DFT results

## α-Al2O3, V_O-V_O, spin magnetic moments of 0 and 1 μB in charge states 0 and -1, respectively
HISS results
remark: such values missed their lab check
vertical optical emission energy, conduction band to defect, charge 0 before capture: 0.41 eV
vertical defect-to-conduction-band transition energy, initial charge -1: 2.98 eV
Eem for hole capture at q = -1 (vertical, if radiative): 6.47 eV
Franck-Condon photoionization energy for hole release from charge 0: 9.04 eV

## hexagonal La2O3 (space group P-3m1), N on O's site, net spin 1 μB at charge +2 and 0 μB at charge +1
DD-r2SCAN results
remark: one charge is never the lowest (negative U); the host also self-traps holes; such values missed their lab check
Eem for hole capture at q = +1 (vertical, if radiative): 1.23 eV
Franck-Condon photoionization energy for hole release from charge +2: 3.84 eV

## HfO2 (space group Pca2_1, No. 29), In_Hf, spin magnetic moments of 1 and 0 μB in charge states 0 and -1, respectively
DFT (r2SCAN) results
remark: the same atoms are lower as another defect; such energies were too low in their lab check
vertical optical emission energy, conduction band to defect, charge 0 before capture: 4.01 eV
Franck-Condon photoionization energy for hole release from charge 0: 0.93 eV

## β-Si3N4 (space group P63/m), C on Si's site next to a vacancy of N, on the N site with 3 Si neighbours at a mean 1.73 Å, net spin 0 μB at charge +1 and 1 μB at charge 0
HISS results
remark: such values missed their lab check
vertical optical emission energy, conduction band to defect, charge +1 before capture: 2.14 eV
vertical defect-to-conduction-band transition energy, initial charge 0: 4.36 eV
Eem for hole capture at q = 0 (vertical, if radiative): 2.26 eV
Franck-Condon photoionization energy for hole release from charge +1: 4.48 eV